First-principles data

* Na₄AgI₅ (R3̄m): DFT (PBEsol) orientationally averaged effective hole mass (harmonic average) 0.964 m₀, isotropic shear modulus μ (Hill approximation) 9.38 GPa, Young's modulus E in the Hill approximation 24.44 GPa, C11 32.44 GPa, C12 15.37 GPa
* K₄InCl₅ (I4/m): r²SCAN+D3(BJ) (remark: doubtful) orientationally averaged effective hole mass (harmonic average) 0.915 m₀